Simulation summary

Compound & Space group & Functional & RPA reaction energy for release of solid Zn [eV per Zn atom] \\
\hline
LaOPZn & #129 & the RPA on a reaction (on r2SCAN's orbitals) & 0.63 \\